DFT results

When a bilayer with WSi2N4 on top of GeSe is calculated with r2SCAN+rVV10 with HSE06 band edges (remark: this method failed a lab check: barrier for holes), the barrier height for holes going from GeSe to WSi2N4 is 0.756 eV. When a bilayer with GeSe on top of WSe2 is calculated with r2SCAN+rVV10 with HSE06 band edges (remark: this method failed a lab check: barrier for holes), the barrier height for holes going from WSe2 to GeSe is -0.281 eV.